DFT results

- SbTaO4 in Pnna, Mo substituting for Ta, 1 in 8: r2SCAN meta-GGA net spin magnetic moment per cell 1 μB
- wolframite-type nickel molybdate in P2/c, Pd replacing Ni, 1 in 4: r2SCAN meta-GGA (remark: doubtful: a missing or small moment may come from starting with too little spin, or none) net spin magnetic moment per cell 6.015 μB
- triclinic Ga7N2P3As2 in P1, neutral N interstitial, 28-atom cell: MS-PBEl net spin magnetic moment per cell 1 μB, maximum spin magnetic moment on a single atom 0.289 μB
- trigonal CsGeO6I in P312, neutral F interstitial, 27-atom cell: r2SCAN meta-GGA net spin magnetic moment per cell 1 μB, maximum spin magnetic moment on a single atom 0.601 μB
- orthorhombic strontium ruthenium gallium oxide (Sr4RuGaO8) in Cmmm, neutral Sr interstitial, 28-atom cell: DFT (PBEsol) (remark: not the ground state) net spin magnetic moment per cell 4 μB, maximum spin magnetic moment on a single atom 1.106 μB
- rock-salt PbTe in Fm-3m, Pd substituting for Pb, 1 in 16: TASK (remark: doubtful) net spin magnetic moment per cell 0.482 μB, maximum spin magnetic moment on a single atom 0.200 μB
- Y3Sc4InN8 in Cm, neutral Sc vacancy (site 1 of 4), 32-atom cell: DFT (PBEsol) (remark: doubtful: the moment doesn't fit the electron count, so bands are partly filled on this k-mesh) net spin magnetic moment per cell 0.735 μB, maximum spin magnetic moment on a single atom 0.150 μB
- rhombohedral vanadium indium aluminum oxide (VIn2AlO6) in R3, neutral missing In atom (site 2 of 2), 40-atom cell: r2SCAN meta-GGA net spin magnetic moment per cell 5 μB, maximum spin magnetic moment on a single atom 1.616 μB
- tetragonal yttrium indium aluminum nitride (YInAl2N4) in I-4, neutral missing Al atom (site 1 of 2), 40-atom cell: DFT (PBEsol) net spin magnetic moment per cell 3 μB, maximum spin magnetic moment on a single atom 0.457 μB
- KAgF4 in I4/mcm, Cd substituting for Ag, 1 in 4: r2SCAN meta-GGA net spin magnetic moment per cell 1 μB, maximum spin magnetic moment on a single atom 0.233 μB
- cubic radium zirconium tin oxide (Ra2ZrSnO6) in Fm-3m, K replacing Ra, 1 in 8: r2SCAN meta-GGA (remark: doubtful) net spin magnetic moment per cell 1 μB
- tetragonal Ba2Ag2SeTeF2 in P4mm, Bi replacing Se, 1 in 4: r2SCAN+D4 (remark: doubtful) net spin magnetic moment per cell 0.333 μB, maximum spin magnetic moment on a single atom 0.080 μB
- rhombohedral thallium gallium fluoride (TlGaF6) in R-3, neutral missing Tl atom, 32-atom cell: MS-B86bl net spin magnetic moment per cell 3 μB, maximum spin magnetic moment on a single atom 0.379 μB
- Magnéli phase tetratitanium heptoxide, vanadium replacing Ti (site 4 of 4), 1 in 16: r2SCAN meta-GGA (remark: doubtful: the cells may be in different spin or electronic states, so their differences needn't come from the stated change) net spin magnetic moment per cell 8.713 μB
- BaZrWN4 in P21/m, neutral N vacancy (site 2 of 3), 28-atom cell: MS-PBEl net spin magnetic moment per cell 1 μB, maximum spin magnetic moment on a single atom 0.200 μB
- orthorhombic strontium calcium hafnium oxide (SrCaHf2O6) in Imm2, Nb replacing Hf, 1 in 6: DFT (PBEsol) net spin magnetic moment per cell 0.969 μB, maximum spin magnetic moment on a single atom 0.423 μB
- Sc2S3 in Fddd, Li substituting for Sc (site 1 of 2), 1 in 16: DFT (PBEsol) (remark: doubtful: the moment doesn't fit the electron count, so bands are partly filled on this k-mesh) net spin magnetic moment per cell 0.601 μB, maximum spin magnetic moment on a single atom 0.087 μB
- tetragonal potassium lanthanum iron oxide (KLaFe2O6) in P4/mmm, neutral K antisite on the La site, 40-atom cell: r2SCAN+rVV10 (remark: doubtful) net spin magnetic moment per cell 30.2 μB
- rhombohedral sodium yttrium indium iodide (Na2YInI6) in R3, Mn replacing Na (site 2 of 2), 1 in 6: DFT (PBEsol) net spin magnetic moment per cell 4 μB, maximum spin magnetic moment on a single atom 3.931 μB
- rhombohedral scandium vanadium aluminum oxide (Sc2VAlO6) in R3, Zn replacing Al, 1 in 4: optPBE-vdW net spin magnetic moment per cell 7 μB, maximum spin magnetic moment on a single atom 1.735 μB
- rhombohedral magnesium indium tin oxide (MgIn2SnO6) in R3, neutral Mg antisite on the Sn site, 40-atom cell: DFT-LDA net spin magnetic moment per cell 2 μB, maximum spin magnetic moment on a single atom 0.236 μB
- monoclinic CaGe2O5, Co replacing Ge (6-fold site), 1 in 8: WC net spin magnetic moment per cell 1 μB, maximum spin magnetic moment on a single atom 0.600 μB
- rhombohedral Li2PbGeCl6 in R3, neutral Ge antisite on the Li site (site 2 of 2), 40-atom cell: r2SCAN meta-GGA net spin magnetic moment per cell 1 μB, maximum spin magnetic moment on a single atom 0.104 μB
- AmSb in R-3m, Cd substituting for Sb, 1 in 14: DFT-LDA net spin magnetic moment per cell 0.000 μB, maximum spin magnetic moment on a single atom 6.187 μB